When Fe3Co2Ni7 (C2) is calculated with MEAM (force field), the lowest optical phonon at the zone centre (negative if imaginary) is 129.8 cm⁻¹. When BaSr4Zn (P4/mmm) is calculated with DFT-LDA, the lowest optical phonon at the zone centre (negative if imaginary) is 35.31 cm⁻¹. We ran DFT (PBEsol) on NbFeSr₂O₆ (P2₁/c, no. 14) (remark: not the ground state) and found that its lowest optical phonon at the zone centre (negative if imaginary) is 55.93 cm⁻¹. We ran MACE-MPA-0+D3(BJ) (machine-learned potential) on ordered In₀.₅Ga₀.₅Se (Pmm2, no. 25) and found that its lowest optical phonon at the zone centre (negative if imaginary) is 18.09 cm⁻¹.